rev-vdW-DF2 run on Al(CH3CH(CH2)CH3)(Me-amd)(ads) → Al(CH3CH(CH2)CH3)(ads) + Me-amd(ads) on NiAl(110) (Al/Ni termination), Me-amd: N,N'-dimethylacetamidinate (remark: this method missed its lab check; the saddle has no imaginary mode on a rigid slab) finished: activation barrier from the adsorbed reactant = 0.63 eV
RPBE//rev-vdW-DF2 run on an adlayer of CH3O on Rh(211), 1.07 nm² cell (remark: the surface itself rearranges; at best metastable in rev-vdW-DF2) finished: mean formation energy per adsorbate (13.1 per nm², against CH4(g), H2O(g) and H2(g)) = 2.68 eV
ωB97X-D3(BJ) run on gaseous InF3(C2H4)⁻, doublet, anion of: (ethylene)trifluoroindium finished: In-F distance (center to ligand) = 2.007 Å, shortest In-C distance (center to ligand) = 2.202 Å, longest In-C distance (center to ligand) = 3.018 Å, smallest C2H4-In-F angle = 104 degrees, largest C2H4-In-F angle = 128 degrees, F-In-F angle = 106 degrees
LDA on r2SCAN+rVV10 geometries run on t-HfO2 (100) slab in vacuum (P42/nmc, 8 cation layers), indexed in a 3.6 × 3.6 × 5.2 Å basis, double-sided H2O adsorption, 2 per side per 37 Å² cell (remark: not checked against measurements; sensitive to the arrangement of H) finished: magnitude of the difference between its faces' vacuum levels = 0.01 eV
rev-vdW-DF2 run on TiI2 on (131)-oriented C54 TiSi2 with a mixed Si/Ti terminating layer (crystal axes chosen so that a < b < c) finished: shortest bond from adsorbate Ti to surface Si = 2.53 Å, shortest bond from adsorbate Ti to surface Ti = 2.99 Å, shortest bond from adsorbate I to surface Ti = 2.80 Å, Ti-I bond length within the adsorbate = 2.72 Å
harmonic transition-state theory on optB88-vdW//rev-vdW-DF2 run on surface reaction CNH2_ads → NH2_ads + C_ads at the Co/Si-terminated (100) surface of CoSi (remark: the same calculation in rev-vdW-DF2 missed its lab check on barriers) finished: log10 of the forward rate constant in s⁻¹ (200 °C) = -0.7, log10 of the forward rate constant in s⁻¹ (300 °C) = 1.6, log10 of the forward rate constant in s⁻¹ (400 °C) = 3.3
rev-vdW-DF2 on r2SCAN+rVV10 geometries run on organosilicate glass (SiCOH) with one methyl group to each Si (modelled as Si22C22O33H66), reaction Si-O + NH3 → Si-NH2 + H-O of one molecule with one Si-O bond, at one 1.63 Å bond picked as typical, with the attacked Si bonded to 3 O and 1 C, and the leaving O to 2 Si at an angle of 148° to the bond (remark: barely checked against measurements; the glass is a bond-switching model; probably about 0.2 eV too low, to judge by coupled cluster on molecules) finished: transition-state energy (relative to the free gas and the empty glass) = 1.50 eV, activation barrier (from the molecule's lowest state beside the bond) = 1.47 eV
RPBE run on Σ = 5 (430)/(100) asymmetrical tilt boundary about [001] in face-centred cubic Ir (remark: the same calculation in r2SCAN missed its lab check) finished: grain boundary energy = 1.661 J/m²
B2GP-PLYP-D3(BJ)//ωB97X-D3(BJ) run on gas-phase reaction e + CoHCl2 → CoHCl⁺ + Cl + 2e with rearrangement of the fragment ion (remark: not checked against measurements; spin-contaminated) finished: thermochemical threshold energy at 0 K = 10.67 eV
transition-state theory on r2SCAN+rVV10 run on (101) surface of α-cristobalite SiO2 with 4.9 single Si-OH groups per nm², reaction O-H* + MoOCl4 → O-MoCl4(OH)*, 1.63 nm² slab cell, gas phase at 10 Pa (remark: this method missed its lab check on sticking probabilities; a higher saddle may lie on the way; the product can fall back, so it assumes a further step that takes 1 s; with estimated vibrations) finished: log10 of the net rate per site in s⁻¹, ignoring competing reactions (150 °C) = -8.4, log10 of the net rate per site in s⁻¹, ignoring competing reactions (250 °C) = -9.4, log10 of the net rate per site in s⁻¹, ignoring competing reactions (350 °C) = -10.1, log10 of the net rate per site in s⁻¹, ignoring competing reactions (450 °C) = -10.5
transition-state theory on r2SCAN+rVV10 run on otherwise H-covered 4H-SiC(11-20), reaction SiHCl3(g) → SiHCl2* + Cl* (dissociative adsorption; SiHCl2 goes to the C atom and Cl to the Si atom) at two bonded surface atoms (bare Si and bare C), 1.07 nm² cell (remark: this method missed its lab check on barriers) finished: log10 of the rate of crossing the barrier in s⁻¹ (from the gas at 1 Torr, per free site, 1100 °C) = 2.2, log10 of the rate of crossing the barrier in s⁻¹ (from the gas at 1 Torr, per free site, 1350 °C) = 2.1, log10 of the rate of crossing the barrier in s⁻¹ (from the gas at 1 Torr, per free site, 1600 °C) = 2.1, log10 of the rate constant of crossing the barrier in s⁻¹ (from the adsorbed state, 1100 °C) = 11.4, log10 of the rate constant of crossing the barrier in s⁻¹ (from the adsorbed state, 1350 °C) = 11.4, log10 of the rate constant of crossing the barrier in s⁻¹ (from the adsorbed state, 1600 °C) = 11.5
PBEsol on HSE06 geometries run on β-Ga2O3 (C2/m), interstitial O, charge -1, spin 1/2, about Ci symmetry, nucleus: Ga with 5 O at 1.86 to 2.00 Å, 2.0 Å from the atom with the most spin, mean of 2 alike (remark: this charge is never the stable one; the isotropic part lacks core polarization) finished: isotropic ⁶⁹Ga hyperfine coupling a = -66.0 MHz, axial ⁶⁹Ga hyperfine coupling b (A∥ = a + 2b) = -0.77 MHz
LAK on r2SCAN geometries run on amorphous InZnO_x (In/Zn = 1/1), O atom (neighbours Zn at 1.93 Å (which has 4 O), Zn at 1.98 Å (3 O), In at 2.18 Å (5 O), In at 2.44 Å (5 O); 2.83 Å from the defect) at an O vacancy holding two H (charge 0; as two H on metals; the missing O was bonded to 2 In and 1 Zn; nearest metals Zn at 1.9 Å, In at 2.0 Å, In at 2.1 Å, In at 3.1 Å and In at 3.4 Å) (remark: such values missed their lab check; a learned potential made the glass; includes a lasting rearrangement of the glass) finished: quadrupole coupling C_Q of ¹⁷O = 1.91 MHz, field-gradient asymmetry η = 0.63
r²SCAN run on β-trisilicon tetranitride (#176), substitutional O impurity at the N site complexed with a Si vacancy, -3 charge state, on the 3-fold coordinated N site (N–Si = 1.73 Å) (remark: such values missed their lab check) finished: initial-state N 1s binding-energy shift from the perfect crystal (one atom 2.3 Å from the defect's centre) = -3.78 eV, initial-state N 1s binding-energy shift from the perfect crystal (mean over 2 atoms 2.4 Å from the defect's centre) = -3.98 eV, initial-state N 1s binding-energy shift from the perfect crystal (one atom 2.8 Å from the defect's centre) = -1.36 eV, initial-state N 1s binding-energy shift from the perfect crystal (mean over 2 atoms 3.0 Å from the defect's centre) = -1.42 eV, initial-state N 1s binding-energy shift from the perfect crystal (mean over 2 atoms 3.1 Å from the defect's centre) = -1.17 eV, initial-state N 1s binding-energy shift from the perfect crystal (mean over 2 atoms 3.4 Å from the defect's centre) = -1.13 eV
rev-vdW-DF2 run on the reaction CH3CCH2* → CH2CCH2* + H* on Co(0001) (remark: this method missed its lab check) finished: activation barrier from the adsorbed reactant = 0.54 eV
ωB97M-V run on gas-phase reaction Ir(MeCp)(cod) + NH3 → Ir(NH2)(cod) + MeCpH, cod: 1,5-cyclooctadiene (remark: not checked against measurements; the saddle lies below the separated products; the barrier from the reactants' complex may be much higher) finished: activation enthalpy at 298 K (one step, from separated reactants) = 149.1 kJ/mol, Gibbs energy of activation at 298 K and 1 bar (one step, from separated reactants) = 197 kJ/mol, Gibbs energy of activation at 500 K and 1 bar (one step, from separated reactants) = 230 kJ/mol, Gibbs energy of activation at 700 K and 1 bar (one step, from separated reactants) = 263 kJ/mol, activation entropy at 298 K and 1 bar (one step, from separated reactants) = -161 J/(mol K)
PBE0-D3(BJ)//ωB97X-D3(BJ) run on gaseous SiFClI2, name: chlorofluorodiiodosilane finished: vertical ionization energy = 9.60 eV, adiabatic ionization energy = 9.46 eV
ωB97X-D3(BJ) run on gaseous GeOCl⁻, singlet, anion of: chlorooxogermanium finished: Hirshfeld charge on the Ge atom = 0.05 e, Hirshfeld charge on the O atom = -0.58 e, Hirshfeld charge on the Cl atom = -0.47 e
r²SCAN run on amorphous In-Ga-Zn oxide (In:Ga:Zn = 3:1:2), Zn atom (bonded to 5 O; 3.47 Å from the defect) at an O vacancy (charge +2; the missing O was bonded to 2 In and 1 Ga; nearest metals Ga at 2.4 Å, In at 2.6 Å, Ga at 3.2 Å, In at 3.3 Å and Zn at 3.4 Å) (remark: such values missed their lab check; a learned potential made the glass; the sign means little, as η is near 1) finished: quadrupole coupling C_Q of ⁶⁷Zn = 21.8 MHz, field-gradient asymmetry η = 0.97
ωB97M-V/SMD//B3LYP-D4 run on Si-N bond scission by aqueous H3PO4 in Si(OH)3-NH2 (a model cluster for Si3N4), 3 extra explicit H2O, [etchant] = 1 M, associative pathway (remark: this method missed its lab check) finished: electronic energy of the reactant complex relative to the separated reactants = -77.5 kJ/mol, electronic energy of the first transition state relative to the separated reactants (Si-O forms) = -75.2 kJ/mol, electronic energy of the intermediate relative to the separated reactants (adduct) = -113.7 kJ/mol, electronic energy of the second transition state relative to the separated reactants (Si-N breaks) = -77.8 kJ/mol, electronic energy of the product complex relative to the separated reactants = -145.9 kJ/mol
PBEsol on HSE06 geometries run on amorphous InGa3Zn2O8 with an amorphous HfO2 overlayer, model's 2 O atoms bonded to two Hf, one In and one Zn in the amorphous HfO2 in a stack (remark: atoms' shifts narrowly missed their lab check; one small model of the interface; includes this model's interface dipole) finished: mean initial-state O 1s binding-energy shift (relative to the mean line inside the amorphous InGa3Zn2O8) = -0.64 eV, lowest initial-state O 1s binding-energy shift (relative to the mean line inside the amorphous InGa3Zn2O8) = -0.67 eV, highest initial-state O 1s binding-energy shift (relative to the mean line inside the amorphous InGa3Zn2O8) = -0.61 eV
rev-vdW-DF2 on r2SCAN+rVV10 geometries run on 1H-MoTe2 monolayer, free-standing, with one top-side Te point vacancy and one Mg atom (remark: the same calculation in r2SCAN+rVV10 missed its lab check) finished: binding energy (at its deepest site, against the free atom, positive if bound) = 1.76 eV, energy relative to the free atom (at the transition state for passing through) = 1.21 eV, energy relative to an adatom on the pristine sheet (at its deepest site) = -1.48 eV, energy relative to an adatom on the pristine sheet (at the transition state for passing through) = 1.49 eV
LDA run on rutile cell of 16 TiO2 formula units with 2 Ti replaced with Al and 1 O atom removed, lowest arrangement found, stress-free, space group Fmm2, the ideal rutile cell's axes a ≤ b, single domain at 0 K and fixed strain (remark: the same calculation in r2SCAN+rVV10 missed its lab check; functionals disagree over twofold along one direction; functionals disagree on whether it's polar; the cell is polar, so this may be a frozen ferroelectric's response; undoped rutile TiO2 comes out much too soft) finished: lowest principal static permittivity = 60.1, middle principal static permittivity = 102, highest principal static permittivity = 438
r²SCAN run on an O vacancy near the interface of amorphous Al2O3 on amorphous InGaZn4O7, 0.7 Å into the amorphous Al2O3 from interface 1 (remark: one site in one model; shallow levels aren't counted; includes a wider rearrangement of the stack; a lower structure may be missing) finished: stable charge across the gap of amorphous InGaZn4O7 = 2 e